* Sb2Te3 (space group R-3m), tetradymite structure, in tension along [10-10], other stresses relaxed: r2SCAN+rVV10 (remark: past the first instability in r2SCAN+rVV10) interatomic distance of the most elongated Sb-Te neighbor pair at 20% strain in tension 3.365 Å, interatomic distance of the most elongated Sb-Te neighbor pair at 22.5% strain in tension 3.433 Å, interatomic distance of the most elongated Sb-Te neighbor pair at 23.5% strain in tension 3.485 Å, interatomic distance of the most elongated Sb-Te neighbor pair at 25% strain in tension 3.557 Å, interatomic distance of the most elongated Sb-Te neighbor pair at 27.5% strain in tension 3.700 Å